We ran r2SCAN on In_Hf-Si_Hf in monoclinic hafnium dioxide in P2₁/c (charge -1, atom: Si with 4 O at 1.63 to 1.71 Å, part of the defect) and found that its Si Bader charge q (ground state) is 3.16 e. When a Si atom (bonded to 2 C and 2 N, and to N of the surface) of intact adsorbed SiMe2(NMe2)2 on bare (0001)-oriented β-Si₃N₄ surface (coverage 0.67 per nm²) is calculated with r2SCAN on r2SCAN+rVV10 geometries (remark: the surface is metastable, as it has a lower form; at best metastable, as a reacted form is lower), the ground-state q_Bader(Si) is 2.85 e, the Bader atomic charge q(Si) in the core-hole final state, hole charge counted is 2.04 e and the ΔN_Bader of the adsorbate (core-hole state minus ground state, overestimates charge transfer) is 0.32. When a surface Si atom (bonded to 3 Si, and to Sb of the adsorbate; level with the adsorbate-free surface's top heavy atom) beside the adsorbed product of the step Si-H* + Sb(OEt)3 → Si-Sb(OEt)2* + EtOH on H-terminated Si(100)-(2×1) (one H per dimer atom) (coverage 0.85 per nm²) is calculated with r2SCAN on r2SCAN+rVV10 geometries (remark: the product may have lower forms), the ground-state q_Bader(Si) is -0.03 e. When a Si atom (in Cl3Si; bonded to 3 Cl, and to O of the surface) of reacted SiCl4 (split into Cl3Si (on O) and Cl (on Zn)) on wurtzite ZnO(101̄0) bearing 11.9 F per nm² after fluorination (coverage 0.75 per nm²) is calculated with r2SCAN on r2SCAN+rVV10 geometries (remark: the surface is metastable, as it has a lower form; other products may be lower), the ground-state q_Bader(Si) is 2.99 e, the Bader atomic charge q(Si) in the core-hole final state, hole charge counted is 2.63 e and the ΔN_Bader of the adsorbate (core-hole state minus ground state, overestimates charge transfer) is 0.32. We ran r2SCAN on r2SCAN+rVV10 geometries on a Si atom (in C6H18SbSi2Sn; bonded to 3 C and Sb; one of 2 alike) of the adsorbed product of the step O-SnCl* + Sb(SiMe3)3 → O-Sn(Sb(SiMe3)2)* + SiMe3Cl (earlier: SnCl2 binds at O-H and loses Cl as HCl) on OH-terminated α-cristobalite SiO₂(101) bearing 4.9 single Si–OH groups per square nanometer (coverage 0.61 per nm²) (remark: the product may have lower forms; less sure, as electrons probably drifted into a level that the hole pulls down) and found that its Bader atomic charge q(Si) in the core-hole final state, hole charge counted is 1.25 e and its ΔN_Bader of the adsorbate (core-hole state minus ground state, overestimates charge transfer) is 0.11. We ran r2SCAN on r2SCAN+rVV10 geometries on a Si atom (bonded to 2 H and N, and to N of the surface) of intact adsorbed trisilylamine on distorted, bare (100) slab of cubic TaN (coverage 0.65 per nm²) (remark: the thin slab distorts; the surface is metastable, as it has a lower form; at best metastable, as a reacted form is lower; a bond of the surface opens) and found that its ground-state q_Bader(Si) is 2.77 e, its Bader atomic charge q(Si) in the core-hole final state, hole charge counted is 2.00 e and its ΔN_Bader of the adsorbate (core-hole state minus ground state, overestimates charge transfer) is 1.00. When a Si atom (bonded to 3 Cl and Si) of intact adsorbed Si2Cl6 on clean GaN(101̄0) (coverage 1.01 per nm²) is calculated with r2SCAN on r2SCAN+rVV10 geometries (remark: partly dissociated, with a bond stretched by over 18%; at best metastable, as a reacted form is lower), the ground-state q_Bader(Si) is 1.70 e, the Bader atomic charge q(Si) in the core-hole final state, hole charge counted is 1.22 e and the ΔN_Bader of the adsorbate (core-hole state minus ground state, overestimates charge transfer) is 0.26. We ran r2SCAN on O_C-Ti_Si in 4H-carborundum in P6₃mc (4H polytype, charge +2, on the C site with 4 Si at 1.88 to 1.90 Å and the Si site with 4 C at 1.88 to 1.89 Å) and found that its q_Bader(Si) averaged over 2 atoms 3.3 Å from the defect center is 2.74 e, its q_Bader(C) averaged over 2 atoms 3.6 Å from the defect center is -2.73 e and its q_Bader(C) averaged over 2 atoms 3.8 Å from the defect center is -2.73 e.